Computed values

[DFT-PBEsol] MnLiOS [P3m1, No. 156]: density = 4.139 g/cm^3, avg. NN distance rNN = 2.116 Å, lattice parameter a = 2.982 Å, length of lattice vector c = 5.729 Å, average nearest-neighbor distance at the 7-coordinate Mn site = 2.174 Å